Simulation summary

* a-InGaZnO4 (low density, 5.53 g/cc), O atom (bonded to 2 Ga and 1 Zn; 2.83 Å from the defect) at an O vacancy holding one H (charge -1; as H on metal; the missing O was bonded to 1 Ga and 2 Zn; nearest metals Zn at 1.8 Å, Zn at 2.5 Å, Ga at 2.7 Å, Zn at 3.4 Å and Ga at 3.8 Å): HSE06 on r2SCAN geometries (remark: such values missed their lab check; a learned potential made the glass; metals trap two of the electrons, and in HSE06 such forms are almost never as stable as charge +1) quadrupole coupling C_Q of ¹⁷O 4.71 MHz